Calculated properties

We ran the learned potential PET-MAD, at its own relaxed structure and not DFT's on ThAl2Ge2 (P-3m1) and found that its volume in a learned potential, at its own relaxed structure is 21.54 Å³ per atom, its formation energy in a learned potential, at its own relaxed structures is -0.406 eV per atom and its energy above rivals in a learned potential, at its own relaxed structures is 16 meV per atom.